1. Ca2LaIr (Pnma), (110) surface, 8.9 Å film: DFT (PBEsol) mean nearest-neighbor separation 2.695 Å, film thickness t from the outermost nuclear positions 7.667 Å, smallest interatomic separation 2.456 Å
2. Ta5W2 (R-3m), (0001) surface, 6.5 Å film: DFT (r2SCAN) mean nearest-neighbor separation 2.624 Å, film thickness t from the outermost nuclear positions 5.072 Å, smallest interatomic separation 2.536 Å
3. YCu₂Si₂, (100) slab, ≈8 Å thick, Cu → Ni substitution at the outermost Cu sites: DFT (PBEsol) mean nearest-neighbor separation 2.407 Å, out-of-plane distance between the outermost atoms 6.179 Å, nearest-neighbour distance from a substitution site to the rest of the slab 2.241 Å
4. rhombohedral Pb₄SnSe₄Te (R3̄m), (112̄0) slab, film 8.7 angstroms in thickness: DFT (r2SCAN) mean nearest-neighbor separation 2.852 Å, film thickness t from the outermost nuclear positions 7.053 Å, smallest interatomic separation 2.746 Å
5. hexagonal NbRuGe (P6̄m2), (112̄0) slab, film 6.4 angstroms in thickness: DFT (r2SCAN) mean nearest-neighbor separation 2.533 Å, film thickness t from the outermost nuclear positions 4.884 Å, smallest interatomic separation 2.393 Å
6. cubic LaYAgAl (F4̄3m), (110) slab, film 5.2 angstroms in thickness: DFT (r2SCAN) mean nearest-neighbor separation 2.997 Å, film thickness t from the outermost nuclear positions 3.454 Å, smallest interatomic separation 2.943 Å
7. CaSc4Ni5 (P4/mmm), (110) surface, 9.0 Å film: DFT (r2SCAN) mean nearest-neighbor separation 2.570 Å, film thickness t from the outermost nuclear positions 7.568 Å, smallest interatomic separation 2.426 Å
8. trigonal TaSeTe (P3m1), 2D form, layer count 1: r2SCAN+D3(BJ) mean nearest-neighbor separation 2.660 Å, out-of-plane distance between the outermost atoms 3.425 Å, lattice parameter a 3.593 Å
9. tetragonal MgSnSb₂ (I4̄2d), (110) slab, film 9.2 angstroms in thickness: hybrid DFT (HSE06) mean nearest-neighbor separation 2.784 Å, film thickness t from the outermost nuclear positions 7.818 Å, smallest interatomic separation 2.708 Å
10. Y6PdCu5 (Cmmm), (010) surface, 14.6 Å film: DFT (r2SCAN) mean nearest-neighbor separation 2.860 Å, film thickness t from the outermost nuclear positions 12.41 Å, smallest interatomic separation 2.805 Å
11. monoclinic Ir₂MnTe₆ (C2/m), (010) slab, film 4.0 angstroms in thickness: DFT (r2SCAN) mean nearest-neighbor separation 2.558 Å, film thickness t from the outermost nuclear positions 3.259 Å, smallest interatomic separation 2.519 Å
12. orthorhombic MgLa₃Al (Cmcm), (001) slab, film 8.2 angstroms in thickness: DFT (r2SCAN) mean nearest-neighbor separation 3.264 Å, film thickness t from the outermost nuclear positions 5.975 Å, smallest interatomic separation 3.147 Å